At the HSE06 on r2SCAN+rVV10 geometries level, vacancy-compensated La-doped Pca2₁ ZrO2, La on 6.25% of cation sites and vacancies on 1.56% of O sites (epitaxial constraint: polar phase (111), biaxial strain +3%, orientation of lowest energy for this phase, 1 SQS, Zr30La2O63) (remark: not checked against measurements) shows an energy relative to the monoclinic film of 48.0 meV per formula unit.
According to HSE06 on r2SCAN+rVV10 geometries, tetragonal (P42/nmc) ZrO2 with Ca on 6.25% of the cation sites and compensating vacancies on 3.12% of the O sites (clamped to the polar phase's (001) plane at -2% biaxial strain, in its own lowest orientation, one quasi-random Zr30Ca2O62 cell) (remark: the same calculation in r2SCAN+rVV10 missed its lab check; the monoclinic phase is strongly distorted) has an energy relative to the monoclinic film of -6.3 meV per formula unit.